formula	symmetry	functional	heat of formation [eV atom⁻¹]
lead cadmium selenide PbCdSe₂	C2/m	r2SCAN	-0.65